Calculated properties

the first intermediate in the aqueous cleavage of the Al-N bond of Al(OH)2(H2O)-NHAl(OH)2(H2O) (a cluster model of AlN) by H2O2 (keeping its O-O bond), 3 further explicit waters, etchant at 1 mol/L, a path on which the metal first binds the new group; at this point: with the bond whole and a new group other than water on the metal / ωB97M-V/SMD//B3LYP-D4 / Wiberg bond order between the central Al and the leaving N: 0.46 / intrinsic atomic orbital partial charge on the central aluminum atom: 1.48 e / IAO-derived partial atomic charge on the N being displaced: -1.05 e
first transition state in the aqueous cleavage of the Al-N bond of [Al(OH)3-NH2]⁻ (a cluster model of AlN in an alkali) by HF2⁻, 3 further explicit waters, etchant at 1 mol/L, a path on which the metal first binds the new group; at this point: Al-F forms / ωB97M-V/SMD//B3LYP-D4 (remark: continuum solvation is poor at so high a charge) / Wiberg bond order between the central Al and the leaving N: 0.38 / intrinsic atomic orbital partial charge on the central aluminum atom: 1.48 e / IAO-derived partial atomic charge on the N being displaced: -0.81 e / WBI(Al–F, forming): 0.12
transition state in the aqueous cleavage of the Al-N bond of Al(OH)2(H2O)-NHAl(OH)2(H2O) (a cluster model of AlN) by acid hydrolysis with H3O⁺, 3 further explicit waters, etchant at 1 mol/L, hydrolysis; at this point: Al-N breaks / ωB97M-V/SMD//B3LYP-D4 / Wiberg bond order between the central Al and the leaving N: 0.10 / intrinsic atomic orbital partial charge on the central aluminum atom: 1.58 e / IAO-derived partial atomic charge on the N being displaced: -1.08 e
first intermediate in the aqueous cleavage of the Al-N bond of Al(OH)2(H2O)-NHAl(OH)2(H2O) (a cluster model of AlN) by HF2⁻ with NH4⁺, 3 further explicit waters, etchant at 1 mol/L, its parts already together, a path on which the metal first binds the new group; at this point: with the bond whole and a new group other than water on the metal / ωB97M-V/SMD//B3LYP-D4 / Wiberg bond order between the central Al and the leaving N: 0.45 / intrinsic atomic orbital partial charge on the central aluminum atom: 1.52 e / IAO-derived partial atomic charge on the N being displaced: -1.05 e / Wiberg bond order of the new Al–F bond: 0.43